crystal; symmetry; case; functional; remark; result
Pb2TiNbO6; #123; -; GGA-PBEsol; -; density of states within about 0.4 eV of the Fermi level 0.249 states/eV per atom
Sn3SiC4; P-43m; neutral C vacancy, 32-atom cell, from the pure elements; PBE+D3; doubtful: it includes the strain energy of another functional's geometry; formation energy 1.51 eV
silver; -; -; optB88-vdW; doubtful; density of states within about 0.4 eV of the Fermi level 0.325 states/eV per atom
TiNbO4; Cmmm; (010) surface, 10.1 Å film; GGA-PBE; -; density of states within about 0.2 eV of the Fermi level 0.560 states/eV per atom
Mo2Se3S; -; sheet; GGA-PBE; doubtful: it includes the strain energy of another functional's geometry; formation energy -0.71 eV/atom
YSc2AlN4 (11-20); #160; 8.0 Å film; GGA-PBE; -; "mean distance to the nearest neighbour 2.029 Å; distance between the film's outermost nuclei 7.074 Å; shortest distance between two atoms 1.846 Å"
SrFeNO2; P4/mmm; -; GGA-PBE; -; lattice constant a 4.002 Å
NbMoS2Se2; #156; neutral vacant Nb site (VNb), 24-atom cell; GFN1-xTB (tight binding); doubtful: it relaxed to a cell whose proportions differ from the given one's by over 8%; density of states within about 0.4 eV of the Fermi level 0.478 states/eV per atom
sinoite (disilicon dinitride oxide); -; (010)-oriented surface, 8.2 Å film; GGA-PBE; -; ionization potential 6.26 eV
Hf3Si3N8; #146; neutral vacant N site (VN) (next to 2 Si), 28-atom cell, from the pure elements; SevenNet-l3i5+D3(BJ) (machine-learned potential); -; formation energy 4.43 eV
TaWN2; #187; neutral vacant W site (VW), 36-atom cell; GGA-PBEsol; -; density of states within about 0.4 eV of the Fermi level 0.192 states/eV per atom
LaBiS3; P3m1; (11-20) surface, 6.9 Å film; LAK; -; ionization potential 5.37 eV
yttrium phosphate; -; (100) slab, about 10 Å thick; GGA-PBEsol; -; electron affinity 2.33 eV
TiTaAl4 (010); #38; 3.9 Å film; optB88-vdW; doubtful: it includes the strain energy of another functional's geometry; surface energy 1.84 J/m2
baddeleyite-type NbNO; #14; -; SevenNet-0+D3(BJ) (machine-learned potential); -; formation energy -1.73 eV/atom
CoAlO3; #148; -; GGA-PBEsol; -; formation energy -2.08 eV/atom